Compound; Symmetry; Theory; Remark; Computed energy band gap [eV]
AsSbSeTe₂; #160; PBE0@PBE; doubtful: the step to a band edge, which was taken from another method's bands, may not hold here; 0.56